crystal  space group  method  theoretical band gap [eV]
orthorhombic Si₂SeS₃  P222₁, No. 17  hybrid DFT (HSE06)  3.53